LaLu3S4TeSe (P1); r2SCAN; electron effective mass: 0.45 m_e
LiYAuAl (F-43m); LDA; bulk modulus: 96 GPa
BaPdH6 (R-3m), on the lattice of SrPdH6; HSE06; mean distance to the nearest neighbour: 1.745 Å; mean distance from the Ba site to its 12 nearest neighbours: 2.692 Å
lutetium niobate (LuNbO4) (P21/c); r2SCAN (remark: without LO-TO splitting); highest zone-center phonon: 820 cm-1
TaWMo2S8 (P3m1), +0.5% biaxial strain in the (0001) plane; LAK; density of states within about 0.4 eV of the Fermi level: 0.174 states/eV per atom
NaAlPo2 (I4/mcm); LDA (remark: doubtful); hole mass (harmonic mean over directions): 0.606 m_e
Lu2Sc2S3O4 (Amm2); MACE-MPA-0+D3(BJ) (machine-learned potential); volume: 14.8 Å³/atom
Fr2NaGaClF5 (I4mm); HSE06 (remark: doubtful: it includes the strain energy of another functional's geometry); energy of mixing from Fr2NaGaF6 and Fr2NaGaCl6 in the Fm-3m structure: 39.94 meV/atom
Ag2HSeI (P21/m); PBEsol; electron effective mass: 0.17 m_e
Mg2Y6Ga3Si (I4mm), -2.4% biaxial strain in the (001) plane, other dimensions held; v2-sregTM; density of states within about 0.4 eV of the Fermi level: 0.607 states/eV per atom
La6Zn4AlSi (I4/mmm); HISS; calculated band gap: 0.00 eV
PdNiAgSn (I-4m2); SevenNet-0 (machine-learned potential) (remark: doubtful: it relaxed to a cell whose proportions differ from the given one's by over 8%); elastic constant C44: 27.29 GPa; Poisson's ratio (Hill average): 0.450; longitudinal speed of sound in a polycrystal: 3.680 km/s; transverse speed of sound in a polycrystal: 1.113 km/s; elastic Debye temperature: 149.4 K
thortveitite-type zinc pyrophosphate; PET-OMat-S (machine-learned potential); lowest optical phonon at the zone centre (negative if imaginary): 51.31 cm⁻¹
CsRb2MgCl5 (Immm); LDA; electron effective mass: 0.46 m_e
Cu3AuAg8 (C2/m); MACE-MPA-0 (machine-learned potential) (remark: doubtful: the cell and its end members may not have kept one structure); energy of mixing from AuAg2 and CuAg2 in the Immm structure: 19.25 meV/atom
4H-zinc sulfide, -1% uniaxial strain along [0001]; PBEsol; energy relative to the unstrained cell: 0.934 meV/atom; uniaxial stress, positive in tension: -1.240 GPa
SnTaNbO6 (Cm), +0.5% biaxial strain in the (001) plane; SevenNet-l3i5 (machine-learned potential); lowest optical phonon at the zone centre (negative if imaginary): -77.61 cm⁻¹
Mg2Al2Se5 (P-3m1); r²SCAN+D3(BJ); formation energy: -1.21 eV/atom
Al2AsSb (P3m1), +1% biaxial strain in the (0001) plane, other dimensions held; LDA+SOC; energy relative to the unstrained cell: 2.288 meV/atom; mean in-plane stress, positive in tension: 1.472 GPa
CaScTaCu2 (I-4m2); r2SCAN; formation energy: 0.25 eV/atom
NbPt2 (Immm); BEEF-vdW (remark: without LO-TO splitting); highest zone-center phonon: 187 cm-1
TaV2Ir3Rh3Zn3 (Imm2); MACE-MPA-0 (machine-learned potential); shear modulus (Hill average): 86.95 GPa; Young's modulus (Hill average): 232.0 GPa; highest zone-centre vibration of the computed cell: 210.5 cm⁻¹; energy of mixing from TaIrRhZn and VIrRhZn in the I-4m2 structure: 6.969 meV/atom; Poisson's ratio (Hill average): 0.334; longitudinal speed of sound in a polycrystal: 5.124 km/s
WMoRu5Rh (Amm2); r2SCAN; electron-phonon coupling constant λ: 0.388; electrons' mean free path at 300 K: 7.351 nm
Ga8PAs6Sb (R3m); PET-OMat-S (machine-learned potential); bulk modulus: 58 GPa